{"compound": "amorphous SiO2 (4.1 OH/nm²)", "system": "etch step (*O)2Si(OH)2 + HF(g) + HF(g) → (*O)SiF(OH)2 + *OH + HF(g) (HF breaking the Si-O back bond, with a second HF as the proton's relay), at a site where one Si atom starts bonded to O at 1.60, O at 1.63, O at 1.64, O at 1.64 Å, 1.45 nm² cell", "method": "rev-vdW-DF2//r2SCAN+rVV10", "remark": "r2SCAN+rVV10 missed its lab check on barriers; a higher saddle may lie on the way; one patch of a glass that a learned potential made; one site of one small amorphous model; the surface is metastable, as it has a lower form", "barrier height measured from the adsorbed state [eV]": 1.31, "transition-state energy relative to the separated reactants [eV]": 0.04, "reverse activation barrier relative to the adsorbed products [eV]": 0.70}